Calculated properties

Within r²SCAN, orthorhombic OsV₅ (Cmmm) is found to have a ρ_calc of 9.313 g/cm3, a mean nearest-neighbor separation of 2.565 Å, a unit-cell parameter a of 4.239 Å, a lattice parameter b of 8.941 Å, a lattice parameter c of 4.187 Å and a mean distance between the osmium site and the 8 closest atoms of 2.576 Å.
Within GGA-PBEsol, Zn5SeS3Te (Cm) is found to have a ρ_calc of 4.890 g/cm3, a mean nearest-neighbor separation of 2.363 Å, a unit-cell parameter a of 20.41 Å, a lattice parameter b of 3.930 Å, a lattice parameter c of 5.538 Å and a β angle of the conventional unit cell of 105.7 degrees.
SrCdSn (P63mc) was studied in r²SCAN, where its ρ_calc equals 6.028 g/cm3, its mean nearest-neighbor separation equals 3.077 Å, its unit-cell parameter a equals 4.969 Å, its lattice parameter c equals 8.212 Å and its mean distance between the cadmium site and the 10 closest atoms equals 3.351 Å.
When K2O4Se (phase II, orthorhombic Pnam, Pnma) is measured, the density is 3.032 g/cm³. tetragonal K₂O₄Se (I4/mmm) was studied in HSE, where its ρ_calc equals 3.879 g/cm3, its mean nearest-neighbor separation equals 2.045 Å, its unit-cell parameter a equals 3.811 Å, its lattice parameter c equals 13.04 Å and its mean distance between the selenium site and the 6 closest atoms equals 1.835 Å.
Within r²SCAN, In4GaP3As2 (Imm2) is found to have a ρ_calc of 4.996 g/cm3, a mean nearest-neighbor separation of 2.536 Å, a unit-cell parameter a of 4.159 Å, a lattice parameter b of 4.169 Å, a lattice parameter c of 29.59 Å and a mean distance between the arsenic site and the 4 closest atoms of 2.584 Å.
tetragonal AgGa₆Zn (P4/mmm) was studied in r²SCAN, where its ρ_calc equals 7.136 g/cm3, its mean nearest-neighbor separation equals 2.890 Å, its unit-cell parameter a equals 4.108 Å, its lattice parameter c equals 8.158 Å and its mean distance between the silver site and the 12 closest atoms equals 2.905 Å.
Ba2ZnSeO6 (Fm-3m) was studied in HSE, where its ρ_calc equals 6.786 g/cm3, its mean nearest-neighbor separation equals 2.051 Å, its unit-cell parameter a equals 7.959 Å and its mean distance between the zinc site and the 6 closest atoms equals 2.163 Å.
triclinic AlCdGaSe₃Te (P1) was studied in r²SCAN, where its ρ_calc equals 4.883 g/cm3, its mean nearest-neighbor separation equals 2.476 Å, its unit-cell parameter a equals 5.891 Å, its lattice parameter b equals 5.980 Å, its lattice parameter c equals 6.849 Å and its mean distance between the gallium site and the 4 closest atoms equals 2.477 Å.